Simulation summary

Calculations on RbGaSnTe4 (space group No. 40) with r2SCAN+rVV10 yield a magnetization M of 0.0 μB per atom. With diffusion Monte Carlo on cohesion (with LDA's fixed nodes), we obtain for K2NiF4-type Ba2ZrS4 a DMC cohesive energy of 5.26 eV/atom. Calculations on ordered TlBr0.25Cl0.75 (space group No. 229) with DD-RSH-CAM with spin-orbit coupling yield an offset of the lowest direct gap above the band gap calculated with DD-RSH-CAM of 0.00 eV. With r2SCAN+rVV10 with independent particles and HSE06's gap, we obtain for TlCaI3 (space group No. 63) (gap: HSE06, wavelength: 589, thickness: 500) an independent-particle electronic dielectric constant of 4.57. With r2SCAN+U, we obtain for Bi2FeGaO6 (space group No. 12) a ρ of 7.44 g/cm3 and an energy relative to competing phases of 32 meV per atom. With DFT-r2SCAN, we obtain for CoGeF6 (space group No. 148) a volume per atom of 12 Å³/atom. With DFT-r2SCAN, we obtain for Sr3Mn2As2Te2 (space group No. 166) an energy relative to competing phases of 40 meV per atom. With DFT-r2SCAN, we obtain for LiSiBO4 (space group No. 7) a magnetization M of 0.0 μB per atom. Calculations on AgVOF5 (space group No. 75) with r2SCAN+U+rVV10 yield a ρ of 3.68 g/cm3 and an energy relative to competing phases of 74 meV per atom. Calculations on Ag3Hg2In3Te8 (space group No. 81) with r2SCAN+rVV10 yield a ρ of 6.43 g/cm3, an energy relative to competing phases of 2 meV per atom and a crystal binding energy relative to isolated atoms of 2.72 eV/atom. Calculations on AlB2-type TiB2 with DFT-r2SCAN yield a ρ of 4.52 g/cm3, an energy relative to competing phases of -258 meV per atom, a crystal binding energy relative to isolated atoms of 6.80 eV/atom and a DOS at the Fermi level of 0.12 per eV per atom. As measured, TiB2 (P6/mmm) has a density of 4.5 g/cm³ (whisker) and a cohesive energy of 435 kcal/mol, or 6.29 eV per atom (298 K). Calculations on LiCu2AsSe4 (space group No. 82) with DFT-r2SCAN yield a volume per atom of 22 Å³/atom.